DFT results

| formula | space group | theory | result |
|---|---|---|---|
| trigonal AsHgP | No. 156 | PET-OMAD-S (machine-learned potential) | G_H 13.30 GPa; E_Hill 32.56 GPa; C11 83.67 GPa; C12 16.99 GPa; C13 15.02 GPa; C33 9.99 GPa |
| La2OTe2 | Ibam | MACE-MPA-0 (machine-learned potential) | G_H 20.42 GPa; E_Hill 54.62 GPa; polycrystalline Poisson's ratio ν (Hill average) 0.338; polycrystalline P-wave velocity 3.594 km/s; polycrystalline shear wave velocity 1.779 km/s; Debye temperature from elastic constants 195.2 K |
| InAl2NP2 | Cm | SevenNet-0 (machine-learned potential) | G_H 34.03 GPa; E_Hill 90.98 GPa; polycrystalline Poisson's ratio ν (Hill average) 0.337; Vickers hardness predicted by an empirical model 5.139 GPa; polycrystalline P-wave velocity 6.114 km/s; polycrystalline shear wave velocity 3.033 km/s |
| triclinic HfScAu8Zn2 intermetallic | No. 2 | PET-OMat-S (machine-learned potential) | G_H 31.65 GPa; E_Hill 87.25 GPa; highest zone-center phonon frequency of the computed cell 219.9 cm^-1; mixing energy relative to HfAu4Zn and ScAu4Zn in the C2/m structure -0.801 meV atom⁻¹; polycrystalline Poisson's ratio ν (Hill average) 0.379; polycrystalline P-wave velocity 3.293 km/s |